[transition-state theory on ωB97M-V//r2SCAN+rVV10] a-SiO₂ with an OH site density of 4.1 sites/nm², reaction [C4H9O3P]H* + RuCp2 → [C4H9O3P]Ru(C5H5)* + CpH (RuCp2 = bis(cyclopentadienyl)ruthenium) at a full inhibitor layer of butylphosphonic acid (bound by BuPO3H2 + OH* → PC4H10O3* + H2O; 3.4 per nm²), A = 1.45 nm², P = 10 Pa (remark: not checked against measurements; one patch of a glass that a learned potential made; the slab has a lower form; with estimated vibrations): log10 of the site-normalized net reaction rate in s⁻¹ at 150 °C, with competing channels neglected = -22.8, log10 of the site-normalized net reaction rate in s⁻¹ at 250 °C, with competing channels neglected = -18.6, log10 of the site-normalized net reaction rate in s⁻¹ at 350 °C, with competing channels neglected = -15.7
[transition-state theory on HSE06-D3(BJ)//r2SCAN+rVV10] a-Si₃N₄ with an areal density of 4.3 per nm² for NH₂ and 4.3 per nm² for NH, reaction N-H* + Si(nPr)(OMe)3 → N-Si(nPr)(OMe)2* + MeOH (Si(nPr)(OMe)3 = trimethoxy(propyl)silane), A = 1.16 nm², P = 10 Pa (remark: r2SCAN+rVV10 missed its lab check on sticking probabilities; its edge-sharing tetrahedra may be unusually reactive; one patch of a glass that a learned potential made; the slab has a lower form): log10 of the site-normalized net reaction rate in s⁻¹ at 150 °C, with competing channels neglected = -9.7, log10 of the site-normalized net reaction rate in s⁻¹ at 250 °C, with competing channels neglected = -8.7, log10 of the site-normalized net reaction rate in s⁻¹ at 350 °C, with competing channels neglected = -8.0, log10 of the site-normalized net reaction rate in s⁻¹ at 450 °C, with competing channels neglected = -7.5
[transition-state theory on optB88-vdW//r2SCAN+rVV10] bare W(110), reaction [C2H5O]* + HfCp2Me2 → Me* + [C2H5O]Hf(C5H5)2Me (HfCp2Me2 = bis(cyclopentadienyl)dimethylhafnium) at a full inhibitor layer of ethanol (bound by EtOH → C2H5O* + ½ H2; 6.7 per nm²), 1.48 nm² cell, gas at 10 Pa (remark: not checked against measurements; a higher saddle may lie on the way; an inhibitor lifts off the surface, over an unknown barrier; from a constrained structure, not a true saddle; includes a rearrangement of the surface; the separated products may be too high; the top may be a constrained point on the way into the layer; with estimated vibrations): log10 of the site-normalized net reaction rate in s⁻¹ at 150 °C, with competing channels neglected = -22.2, log10 of the site-normalized net reaction rate in s⁻¹ at 250 °C, with competing channels neglected = -18.7, log10 of the site-normalized net reaction rate in s⁻¹ at 350 °C, with competing channels neglected = -16.3